* Al5WO9 [P-3]: r2SCAN mass of Ni taken up in step 1 relative to initial sample mass 15.2 %
* W6RuC7 [P-6m2]: r2SCAN mass of Ni taken up in step 1 relative to initial sample mass 109.4 %